Simulation summary

Crystal & Case & Theory & Remark & Solute energy at the most stable free-surface site on either side of the fracture, relative to substitutional solution in bulk W (negative = segregates) [eV] \\
\hline
Re in bcc W at the Σ = 3 symmetric tilt boundary, GB plane (111), rotation axis [1-10] & one impurity atom per 0.70 nm² & r2SCAN & not checked against measurements & -0.60 \\